Computed values

We ran PET-OMat-S (machine-learned potential) on monoclinic PdPtCoFe9 [Pm] and found that its E_form is -0.01 eV/atom. We ran PBE+U on YMn7O12 [Im-3] and found that its E_form is -2.23 eV/atom.